Simulation summary

rock-salt LiCl (space group Fm3̄m), Pt(Li), on 1 of 16 sublattice sites by PET-OMat-S (machine-learned potential) -> energy of substitution 5.65 eV